Simulation summary

HSE06 hybrid DFT predicts that interstitial P in zinc-blende InP (F-43m) (in its lowest form at each charge) has a transition level above valence band (+1/0) of 1.00 eV, a pressure coefficient of the transition level's height above the valence band (+1/0) of 3 meV/GPa and a pressure coefficient of the transition level's depth below the conduction band (+1/0) of 85 meV/GPa.